Calculated properties

HSE06 run on V_O in amorphous Ga-Zn-O (Ga:Zn = 1:5 at. ratio), 150-atom sample no. 1, Fermi level at the conduction band minimum, against ½O2 (remark: a learned potential made the glass; not checked against measurements) finished: formation energy of the energetically most favourable site, charge 0 = 2.95 eV
HSE06 run on interstitial hydrogen in amorphous InGaZnO₄ quenched at 3 K/ps, 168-atom sample no. 6, Fermi level at the conduction band minimum, against ½H2 (remark: a learned potential made the glass; not checked against measurements) finished: formation energy of the energetically most favourable site, charge +1 = -1.21 eV, ΔEf(q = -1) at the lowest-energy site, with q = -1 limited to the hydride = 0.84 eV, minimum E_form over sites (q = -1, hydroxyl next to 2 trapped electrons) = 0.18 eV
HSE06 run on V_O in amorphous In-Ga-Zn-O (In:Ga:Zn = 10:1:1 at. ratio), 177-atom sample no. 6, Fermi level at the conduction band minimum, against ½O2 (remark: a learned potential made the glass; not checked against measurements; corrected for the glass's own relaxation) finished: formation energy of the energetically most favourable site, charge +2 = 1.01 eV, formation energy of the energetically most favourable site, charge 0 = 2.05 eV
HISS run on interstitial H in amorphous Ga-Zn oxide (Ga:Zn = 1:2), 156-atom sample no. 6, Fermi level at the conduction band minimum, against ½H2 (remark: a learned potential made the glass; not checked against measurements; includes a lasting rearrangement of the glass) finished: minimum E_form over sites (q = -1, hydroxyl next to 2 trapped electrons) = -0.04 eV
HSE06 (relaxed in HSE06) run on V_O in amorphous Ga-Zn-O (Ga:Zn = 5:1 at. ratio), mean over samples, Fermi level at the conduction band minimum, against ½O2 (remark: a learned potential made the glass; not checked against measurements) finished: formation energy of the energetically most favourable site, charge +2 = 3.51 eV, formation energy of the energetically most favourable site, charge 0 = 2.75 eV
HISS run on oxygen vacancy in amorphous In₂O₃, mean over samples, Fermi level at the conduction band minimum, against ½O2 (remark: a learned potential made the glass; not checked against measurements) finished: formation energy of the energetically most favourable site, charge +2 = 1.97 eV, formation energy of the energetically most favourable site, charge 0 = 2.72 eV
HSE06 (relaxed in HSE06) run on V_O in amorphous In-Ga-Zn-O (In:Ga:Zn = 4:2:3 at. ratio), 168-atom sample no. 1, Fermi level at the conduction band minimum, against ½O2 (remark: a learned potential made the glass; not checked against measurements; corrected for the glass's own relaxation) finished: formation energy of the energetically most favourable site, charge +2 = 1.97 eV
HSE06 run on an O vacancy in amorphous In-Ga-Zn oxide (In:Ga:Zn = 4:1:1), mean over samples, Fermi level at the conduction band minimum, against ½O2 (remark: a learned potential made the glass; not checked against measurements) finished: formation energy of the energetically most favourable site, charge +2 = 1.49 eV, formation energy of the energetically most favourable site, charge 0 = 2.44 eV
r²SCAN run on H interstitial in amorphous In-Ga-O (In:Ga = 2:1), 180-atom sample no. 3, Fermi level at the conduction band minimum, against ½H2 (remark: a learned potential made the glass; not checked against measurements; the trap may ionise in a larger cell; includes a lasting rearrangement of the glass) finished: minimum E_form over sites (q = -1, hydroxyl next to 2 trapped electrons) = 0.38 eV
HSE06 run on H interstitial in 2:1:2 (In:Ga:Zn) amorphous In-Ga-Zn oxide, 161-atom sample no. 7, Fermi level at the conduction band minimum, against ½H2 (remark: a learned potential made the glass; not checked against measurements) finished: formation energy of the energetically most favourable site, charge +1 = -1.37 eV, ΔEf(q = -1) at the lowest-energy site, with q = -1 limited to the hydride = 0.79 eV
HSE06 (relaxed in HSE06) run on H interstitial in 1:3:2 (In:Ga:Zn) amorphous In-Ga-Zn oxide, 168-atom sample no. 2, Fermi level at the conduction band minimum, against ½H2 (remark: a learned potential made the glass; not checked against measurements) finished: formation energy of the energetically most favourable site, charge +1 = -0.67 eV, ΔEf(q = -1) at the lowest-energy site, with q = -1 limited to the hydride = 0.52 eV
DD-PBE0 run on H interstitial in 1:1:2 (In:Ga:Zn) amorphous In-Ga-Zn oxide, 162-atom sample no. 4, Fermi level at the conduction band minimum, against ½H2 (remark: a learned potential made the glass; not checked against measurements) finished: formation energy of the energetically most favourable site, charge +1 = -0.88 eV, ΔEf(q = -1) at the lowest-energy site, with q = -1 limited to the hydride = 0.10 eV
HSE06 run on V_O in amorphous Ga-Zn-O (Ga:Zn = 2:1 at. ratio), 168-atom sample no. 8, Fermi level at the conduction band minimum, against ½O2 (remark: a learned potential made the glass; not checked against measurements; corrected for the glass's own relaxation) finished: formation energy of the energetically most favourable site, charge +2 = 3.58 eV
DD-PBE0 run on V_O in amorphous In-Ga-Zn-O (In:Ga:Zn = 1:2:1 at. ratio), 171-atom sample no. 1, Fermi level at the conduction band minimum, against ½O2 (remark: a learned potential made the glass; not checked against measurements) finished: formation energy of the energetically most favourable site, charge +2 = 3.30 eV, formation energy of the energetically most favourable site, charge 0 = 2.75 eV
HSE06 (relaxed in HSE06) run on H interstitial in 5:1:3 (In:Ga:Zn) amorphous In-Ga-Zn oxide, 168-atom sample no. 2, Fermi level at the conduction band minimum, against ½H2 (remark: a learned potential made the glass; not checked against measurements) finished: formation energy of the energetically most favourable site, charge +1 = -1.63 eV, ΔEf(q = -1) at the lowest-energy site, with q = -1 limited to the hydride = 0.34 eV
r²SCAN run on V_O in amorphous In-Ga-Zn-O (In:Ga:Zn = 3:2:1 at. ratio), 174-atom sample no. 2, Fermi level at the conduction band minimum, against ½O2 (remark: a learned potential made the glass; not checked against measurements; corrected for the glass's own relaxation) finished: formation energy of the energetically most favourable site, charge +2 = 1.56 eV